Calculated properties

Q: What does MACE-MPA-0 (machine-learned potential) give for the (11-20) surface of NaGeBiTe3 in P3m1 (6.5 Å film)?
A: The surface formation energy is 0.35 J m-2.

Task: estimate the HSE06 result for the Ga₂BAs₂Sb (100) surface in Imm2 (d_slab = 9.7 Å).
Answer: surface formation energy 0.71 J m-2

Q: What does PBEsol give for the (110) surface of Sr2AuSb in Fm-3m (5.5 Å film)?
A: The surface formation energy is 0.56 J m-2.

Q: What does BLYP give for the (10-10) surface of YTaN2 in R-3m (3.7 Å film) (remark: doubtful: it includes the strain energy of another functional's geometry)?
A: The surface formation energy is 1.62 J m-2.

Q: What does PBEsol give for the L12 Fe₃Ni (111) surface (d_slab = 4.0 Å)?
A: The surface formation energy is 2.52 J m-2.

Q: What does PBEsol give for the Nb₂PtAl₃ (101̄0) surface in P6₃/mmc (d_slab = 4.5 Å)?
A: The surface formation energy is 2.19 J m-2.

Q: What does PET-MAD-S 1.6 (machine-learned potential) give for the Ga₃Al₂As₅ (100) surface in I4̄m2 (d_slab = 4.0 Å)?
A: The surface formation energy is 0.61 J m-2.

Q: What does SevenNet-0 (machine-learned potential) give for the Sn₂BiSbSe₅ (010) surface in Cm (d_slab = 8.8 Å)?
A: The surface formation energy is 0.11 J m-2.

Q: What does HSE06 give for the (10-11) surface of Zr2N2Se in P63/mmc (9.2 Å film)?
A: The surface formation energy is 1.69 J m-2.

Task: estimate the r2SCAN+rVV10 result for the (10-10) surface of Sc2Ni3Zn in P63/mmc (12.9 Å film).
Answer: surface formation energy 2.10 J m-2

Q: What does PET-OMAD-S (machine-learned potential) give for the Pt₅Ag (100) surface in Cmmm (d_slab = 7.9 Å)?
A: The surface formation energy is 1.88 J m-2.

Task: estimate the PBEsol result for the (100) surface of LaZn4 in Cmcm (12.5 Å film).
Answer: surface formation energy 1.16 J m-2